* cobaltite (cobalt arsenide sulfide), at a temperature of 600 K: r2SCAN meta-GGA lattice thermal conductivity within one 100 nm grain (a) 9.3 W/(m K), lattice thermal conductivity within one 100 nm grain (b) 8.0 W/(m K), lattice thermal conductivity within one 100 nm grain (c) 10 W/(m K)
* BaLaCuO3 (space group Cmcm), holes: r2SCAN + spin-orbit coupling highest power factor over relaxation time (300 K) 17 ×10¹⁰ W/(m K² s), highest power factor over relaxation time (600 K) 22 ×10¹⁰ W/(m K² s), highest power factor over relaxation time (900 K) 22 ×10¹⁰ W/(m K² s)
* MgNiP2O7 (space group C2): PBEsol+U (remark: signs depend on the cell's orientation) piezoelectric strain coefficient (d14) -2.4 pC/N, piezoelectric strain coefficient (d16) -9.3 pC/N, piezoelectric strain coefficient (d21) 0.7 pC/N, piezoelectric strain coefficient (d22) -0.9 pC/N, piezoelectric strain coefficient (d23) 0.8 pC/N, piezoelectric strain coefficient (d25) -0.8 pC/N
* CaAsO₃ (space group P-1), n-type carriers: r2SCAN + spin-orbit coupling Seebeck coefficient at 300 K (doping 1e+18 per cm³) -645 μV/K, Seebeck coefficient at 300 K (doping 1e+19 per cm³) -447 μV/K, Seebeck coefficient at 300 K (doping 1e+20 per cm³) -253 μV/K, Seebeck coefficient at 300 K (doping 1e+21 per cm³) -93 μV/K